We ran ωB97M-V/SMD//B3LYP-D4 on the third transition state in the aqueous cleavage of the Ta-O bond of TaO(OH)2-OTaO(OH)2 (a cluster model of Ta2O5) by H3PO4 (2 further explicit waters, etchant at 1 mol/L, a path on which the metal first binds the new group; at this point: Ta-O breaks) and found that its Wiberg bond order between the central Ta and the leaving O is 0.05, its intrinsic atomic orbital partial charge on the central tantalum atom is 1.94 e and its charge of the departing O atom in the intrinsic atomic orbital basis is -0.74 e.